First-principles data

Q: What does optB88-vdW//r2SCAN+rVV10 give for the reaction aniline → C6H6N(CH3)* + H* (in which the surface's O-C bond parts, with what it took from the surface in brackets) on α-cristobalite SiO2(101) with 4.9 OCH3 per nm² (1.63 nm² cell) (remark: r2SCAN+rVV10 missed its lab check on barriers)?
A: The transition-state energy relative to the adsorbed state is 2.54 eV and the ETS − E(separated reactants) is 1.80 eV.

Task: estimate the rev-vdW-DF2//r2SCAN+rVV10 result for the reaction Hf(OiPr)4 → Hf(OiPr)3* + OiPr* (Hf(OiPr)4 = tetraisopropoxohafnium) on amorphous TiO2 with 4.1 OH per 100 Å² of surface (cell footprint 1.46 nm²) (remark: r2SCAN+rVV10 missed its lab check on barriers; a lower path may exist; one patch of a glass that a learned potential made).
Answer: transition-state energy relative to the adsorbed state 0.72 eV and ETS − E(separated reactants) -1.74 eV

Q: What does rev-vdW-DF2//r2SCAN+rVV10 give for the etch step (*Ge)(*GeH)(*Si)SiF + HF(g) + H2O(g) → (*GeH)(*Si)SiF2 + *GeH + H2O(g) (HF breaking the Si-Ge back bond, with H2O as the proton's relay) on Si0.5Ge0.5(100)-(2×1), with one H on each dimer atom (at the Si that starts bonded to F at 1.61, Si at 2.36, Ge at 2.39 and Ge at 2.46 Å, whose 2.39 Å bond breaks, 1.22 nm² cell) (remark: r2SCAN+rVV10 missed its lab check on barriers; a higher saddle may lie on the way; one random arrangement of the alloy; the saddle covers only a later part of the step)?
A: The ΔE‡ relative to the adsorbed reactants is 1.05 eV and the relative TS energy (separated reactants = 0) is 0.21 eV.

Q: What does HSE06-D3(BJ)//r2SCAN+rVV10 give for the reaction O-H* + butanal → O-(butanal·H)* on β-Si3N4(0001) surface terminated with 6.0 OH nm⁻² and 6.0 NH nm⁻² (cell footprint 1.50 nm²) (remark: r2SCAN+rVV10 missed its lab check on barriers; an unconfirmed saddle; the slab has a lower form)?
A: The transition-state energy relative to the adsorbed state is 0.77 eV and the ETS − E(separated reactants) is 0.03 eV.

Task: estimate the optB88-vdW//r2SCAN+rVV10 result for the reaction N-H* + Ru(dmpd)2 → N-Ru(dmpd)* + Hdmpd (Ru(dmpd)2 = bis(2,4-dimethylpentadienyl)ruthenium) on AlN(0001) with three NH2 and one NH3 per four surface Al atoms (cell footprint 1.00 nm²) (remark: r2SCAN+rVV10 missed its lab check on barriers; a lower path may exist; the polar slab has an unscreened field).
Answer: transition-state energy relative to the adsorbed state 2.48 eV and ETS − E(separated reactants) 1.61 eV

Task: estimate the PBE0-D3(BJ) on r2SCAN+rVV10 geometries result for the reaction La-O + H2O → La-OH + H-O of one molecule with one La-O bond in LaAlO3 in non-crystalline form (at the bond site of the lowest-energy saddle point identified) (remark: barely checked against measurements; a learned potential made the glass; probably about 0.2 eV too low, to judge by coupled cluster on molecules; the search is unsure in glasses with a metal; the molecule may have easier ways to react; the attacked bond doesn't fully break).
Answer: energy barrier relative to the most stable pre-reaction complex at the bond 0.04 eV

Q: What does rev-vdW-DF2//r2SCAN+rVV10 give for the etch step (*Si)3SiBr + Br(g) → (*Si)2SiBr2 + *Si• (Br• breaking the Si-Si back bond) on H-terminated Si(111) with one H per top-layer Si atom (simulation cell with a 1.15 nm² cross-section parallel to the surface) (remark: r2SCAN+rVV10 missed its lab check on barriers; a barrierless path may exist; its electronic state is in doubt; semilocal DFT tends to lower or remove radicals' barriers; the etchant has already bound at the start; the saddle may be that of another motion)?
A: The activation energy referenced to the starting configuration of the path is 0.52 eV and the highest overall barrier between any state and a later state on the energy profile is 0.54 eV.

Task: estimate the r2SCAN+rVV10 result for the reaction O-H* + HfCl4 → O-HfCl3* + HCl (first ligand exchange) on hydroxyl-terminated α-Al2O3(0001), 15.3 bridging OH per nm² (cell cross-section 1.37 nm² parallel to the surface) (remark: this method missed its lab check on barriers).
Answer: forward reaction barrier from the adsorbed state 1.09 eV and saddle-point energy relative to the separated reactants -1.57 eV

Task: estimate the rev-vdW-DF2//r2SCAN+rVV10 result for the reaction Cl* + H* → HCl(g) (recombinative desorption) at neighbouring atoms of two dimers in one row (Si-Cl and Si-H) on otherwise clean Si(001)-2×1 with one Sn atom substituted at the nearest equivalent top-layer site that is not bonded to the site (cell cross-section 2.36 nm² parallel to the surface) (remark: r2SCAN+rVV10 missed its lab check on barriers; a state with two lone dangling bonds may have a lower, spin-polarized form; the saddle may be that of another motion).
Answer: forward reaction barrier, Ea,fwd 2.04 eV, reverse barrier from the adsorbed products 0.10 eV and maximum uphill energy along the full pathway through desorption, from any state to any later one 2.32 eV

Q: What does ωB97M-V//r2SCAN+rVV10 with a CCSD(T) cluster correction give for the reaction Cl* + H* → HCl(g) (recombinative desorption) at the two atoms of one dimer (Ge-Cl and Ge-H) on otherwise H-covered Si0.75Ge0.25(001)-2×1, strained to the lattice of Si (−1.0%) (2.36 nm² cell) (remark: r2SCAN+rVV10 missed its lab check on barriers; one random arrangement of the alloy)?
A: The forward reaction barrier, Ea,fwd is 2.01 eV, the reverse barrier from the adsorbed products is 0.10 eV and the maximum uphill energy along the full pathway through desorption, from any state to any later one is 2.15 eV.

Task: estimate the rev-vdW-DF2//r2SCAN+rVV10 result for the reaction Mo(C6H6)2 → Mo(C6H6)* + C6H6* on W(110) (clean surface) (cell footprint 1.13 nm²) (remark: r2SCAN+rVV10 missed its lab check on barriers; a higher saddle may lie on the way; crowded by its periodic images; the adsorbed molecule has a nearly broken bond).
Answer: transition-state energy relative to the adsorbed state 1.42 eV

Task: estimate the rev-vdW-DF2//r2SCAN+rVV10 result for the reaction C6H17N2Si* + H2 → SiMe2(NMe2)2 + H* at a full inhibitor layer of bis(dimethylamino)dimethylsilane (bound by SiMe2(NMe2)2 → SiC6H17N2* + ½ H2; 1.9 per nm²) on Ru(0001) (clean surface) (cell footprint 1.57 nm²) (remark: r2SCAN+rVV10 missed its lab check on layers' densities and losses; the reference surface relaxed to a lower form).
Answer: transition-state energy relative to the adsorbed state 0.36 eV, ETS − E(separated reactants) 0.31 eV, largest local barrier along the path, from an on-path minimum 0.68 eV, E(adsorbed products) − E(separated reactants) -0.55 eV, net reaction energy with reactants and products at infinite separation 0.38 eV and ΔE_des (gaseous product) 0.93 eV